First-principles data

| Compound | Symmetry | Functional | Result |
|---|---|---|---|
| NiTb6Br10 | P-1 | r²SCAN+rVV10 | electron effective mass at 18° from the c axis 0.49 m0; electron effective mass at 21° from the normal to the bc plane 0.71 m0; electron effective mass m* along a direction tilted 10° from the reciprocal axis b* 1.7 m0 |
| YAgNa2Br6 | R3 | r²SCAN+rVV10 | me* (∥ ab) 0.98 m0; conduction-band effective mass along c 0.96 m0 |
| InSrNaF6 | P-31c | r2SCAN | me* (∥ ab) 0.62 m0; conduction-band effective mass along c 0.64 m0 |
| Pm2LaCs3Te6 | C2/m | r²SCAN+rVV10 | b-axis electron effective mass 0.45 m0; electron effective mass along a 0.45 m0; effective electron mass along c* 0.63 m0 |
| Lu3Y13O24 | C2 | r2SCAN | electron effective mass at 9° from the normal to the bc plane 0.56 m0; electron mass transverse to that direction 0.55 m0 |
| Sc(HPO4)(H2PO4)·H2O | P2_1/c | r2SCAN | me* at 5° from a 6.0 m0; b-axis electron effective mass 14 m0; effective mass of electrons at an angle of 5° to the normal of the ab plane 21 m0 |
| Rb4Br3F | P2/c | r²SCAN+rVV10 | electron effective mass perpendicular to the bc plane 0.40 m0; b-axis electron effective mass 0.41 m0; conduction-band effective mass along c 0.41 m0 |
| βII-CoLi2SiO4 | - | r²SCAN+U | electron effective mass along a 12 m0; conduction-band effective mass along c 21 m0 |
| Mn6OF11 | Cm | r²SCAN+U | me* at 4° from [10−1] 1.4 m0; me* at 9° from [101] 4.0 m0; b-axis electron effective mass 4.9 m0 |
| TlCs3O3 | C2/m | r²SCAN+rVV10 | me* at 11° from [101] 0.45 m0; b-axis electron effective mass 0.50 m0; me* at 6° from [10−1] 0.69 m0 |
| CeNa2Cs2S4 | C2/m | r²SCAN+rVV10 | b-axis electron effective mass 25 m0 |
| AuInS | P21/c | r2SCAN | b-axis electron effective mass 0.29 m0; me* at 20° from a 0.36 m0; effective mass of electrons at an angle of 20° to the normal of the ab plane 0.58 m0 |